Simulation summary

crystal & system & method & remark & result \\
\hline
low-density amorphous InGaZnO$_{4}$ (4.75 g/cm³) & O atom (bonded to 2 Ga and 1 Zn; 3.32 Å from the defect) at an O vacancy holding two H (charge 0; as two H on metals; the missing O was bonded to 2 In and 1 Zn; nearest metals In at 2.1 Å, In at 2.5 Å, Zn at 2.5 Å, Zn at 2.6 Å and Zn at 3.7 Å) & r2SCAN meta-GGA & such values missed their lab check; a learned potential made the glass & quadrupole coupling C_Q of ¹⁷O 4.79 MHz; field-gradient asymmetry η 0.66 \\
(100)-(2×1) Si$_{0.5}$Ge$_{0.5}$ with one Cl on each dimer atom & etch step (*Ge)(*Si)SiCl2 → the surface without it + SiCl2(g) (SiCl2 leaving; once the site has reacted with 1 HCl), 1.22 nm² cell & RPBE//r2SCAN+rVV10 & r2SCAN+rVV10 missed its lab check on desorption; includes the strain of a crowded layer; one random arrangement of the alloy & reaction energy (to the separated products) 1.13 eV \\